First-principles data

* adsorbed MoOBr3 on Mo(110): rev-vdW-DF2 change in zero-point vibrational energy (ZPVE) upon adsorption 0.01 eV, net charge of the adsorbed species by Bader analysis -1.98 e, change in work function due to adsorption of one adsorbate per 1.12 nm² -0.45 eV, highest adsorbate normal-mode frequency (harmonic approximation) 442 cm⁻¹
* CH3 adsorbed on the Si-terminated (112) surface of tetragonal MoSi2: rev-vdW-DF2 change in zero-point vibrational energy (ZPVE) upon adsorption 0.16 eV, net charge of the adsorbed species by Bader analysis -0.63 e, change in work function due to adsorption of one adsorbate per 1.24 nm² -0.14 eV, highest adsorbate normal-mode frequency (harmonic approximation) 3025 cm⁻¹